DFT results

Compound & Functional & Remark & γGB [J/m²] \\
\hline
Σ53 (950)[001] symmetric tilt grain boundary in bcc W & DFT-PBEsol & the same calculation in r2SCAN missed its lab check & 2.772 \\
the Σ13 (001) twist grain boundary in fcc Ir & DFT-PBEsol & the same calculation in r2SCAN missed its lab check & 1.518 \\
the Σ33 (118)[1-10] symmetric tilt grain boundary in fcc Cu & RPBE & the same calculation in r2SCAN missed its lab check; a lower structure may exist; may depend on the cell's size & 0.557 \\